PBEsol run on Si: the Si(001) surface with 1 B, 1 Cl and 3 H added, and 1 Si removed, structure b30f52 finished: energy from the start = -0.39 eV